First-principles data

When the Pd/Ir/Ru(0001) surface is calculated with RPBE, the d-band centre is -2.25 eV, the lowest exchange energy with the second layer is 1.06 eV and the height of OH above the scaling line is 0.06 eV.